Simulation summary

YLaTeS (R3m) was studied in r2SCAN+rVV10, where its density of states at the Fermi energy equals 0.14 per eV per atom.
Within r2SCAN, AlNbAu2 (P4/mmm) is found to have a density of states at the Fermi energy of 0.50 per eV per atom.
Zn5RuSc6 (Cmmm) was studied in r2SCAN, where its density of states at the Fermi energy equals 0.65 per eV per atom.
AlZnCu2Pt2Ti2 (P-4m2) was studied in r2SCAN, where its density of states at the Fermi energy equals 0.68 per eV per atom.
Sn3Y5C (P63/mcm) was studied in r2SCAN, where its density of states at the Fermi energy equals 0.66 per eV per atom.
Within r2SCAN, Mo2N (Pmm2) is found to have a density of states at the Fermi energy of 0.43 per eV per atom.
Within r2SCAN, La3Mg2Pd2Si4 (Immm) is found to have a density of states at the Fermi energy of 0.43 per eV per atom.
Zn23Zr6 (Fm-3m) was studied in r2SCAN, where its density of states at the Fermi energy equals 0.47 per eV per atom.
Within r2SCAN, Ga4PdNiY2 (Amm2) is found to have a density of states at the Fermi energy of 0.39 per eV per atom.
ordered CaNi2As1.5P0.5 (P-4m2) was studied in r2SCAN, where its density of states at the Fermi energy equals 0.60 per eV per atom.
Within r2SCAN+rVV10, ZrTe3 (Cmcm) is found to have a density of states at the Fermi energy of 0.27 per eV per atom.
SrAgGa3 (I4mm) was studied in r2SCAN, where its density of states at the Fermi energy equals 0.33 per eV per atom.